Computed values

rev-vdW-DF2 gives an adsorbed Mo atom on F-covered Mo(321) (F coverage 5.4 nm⁻²) (1.11 nm² cell) a shortest Mo_ads–Mo_surf distance of 2.40 Å.